In the lab, InN (F-43m) shows a = 4.98 Å (3C, 298 K) and a density of 6.97 g/cm³ (cubic, X-ray). DFT (PBEsol) predicts that zinc-blende InN has a lattice constant a of 4.980 Å, a density of 6.929 g/cm³, a mean distance to the nearest neighbour of 2.156 Å and a mean distance from In to its 4 nearest neighbours of 2.156 Å.

DFT (PBE) predicts that In substituting for Zn in ZnTe (F-43m) (1 in 16) has a lattice constant a of 6.234 Å, a mean distance from the doped site to its 4 nearest neighbours of 2.944 Å and a change in volume per atom of 2.670 %.

DFT (PBE) gives a nitrogen atom occupying an oxygen lattice site (NO) in ceria (CeO2) (25% N) a lattice constant a of 5.496 Å, a mean distance from the doped site to its 4 nearest neighbours of 2.385 Å and a change in volume per atom of 1.799 %.

DFT (PBEsol) predicts that SnSi2Ge3 (No. 156) has a lattice constant a of 4.055 Å and a lattice constant c of 9.968 Å.